First-principles data

PBEsol gives Ag3Sn (Cmcm) (remark: doubtful) a density of states within about 0.4 eV of the Fermi level of 0.297 states/eV per atom.

PBEsol gives the (100) surface plane of tetragonal Co2Ti2Y (I4/mmm) (12.3 Å thick film) a density of states within about 0.2 eV of the Fermi level of 1.064 states/eV per atom.

PET-OMAD-S (machine-learned potential) gives BiAs3 (R-3m) a formation energy of 0.0 eV/atom.

WC predicts that the (10-10) surface of AgGa3Al (P63mc) (5.1 Å film) (remark: doubtful: it includes the strain energy of another functional's geometry) has a surface energy of 0.7 J/m2.

r²SCAN+SOC gives the (101) surface plane of tetragonal PdSr2 (I4/mcm) (7.6 Å thick film) (remark: doubtful: the cell's symmetry or starting geometry may have kept it from a lower structure) a density of states within about 0.2 eV of the Fermi level of 0.675 states/eV per atom.

PBEsol gives the (101) surface plane of tetragonal NiV (P4/nmm) (10.3 Å thick film) a surface energy of 3.2 J/m2.

LAK predicts that B2 AlRu has a density of states within about 0.4 eV of the Fermi level of 0.718 states/eV per atom.

PBEsol predicts that monoclinic Pd8PtAs2 (C2/m) has a density of states within about 0.4 eV of the Fermi level of 0.692 states/eV per atom, a shear modulus (Hill average) of 35.93 GPa, a Young's modulus (Hill average) of 101.2 GPa, a Poisson's ratio (Hill average) of 0.408, a longitudinal speed of sound in a polycrystal of 4.357 km/s and a transverse speed of sound in a polycrystal of 1.720 km/s.